Calculated properties

beryllium monoxide (BeO) (space group P6₃/m), neutral He interstitial, 36-atom cell, Be-rich by DFT-HSE06 → energy of formation 0.4 eV
MgZnGa (112̄0) (space group P6̄m2), 6.5 Å film by PBEsol+D3(BJ) → average DOS within approximately ±0.2 eV of the Fermi level 0.400 states/eV per atom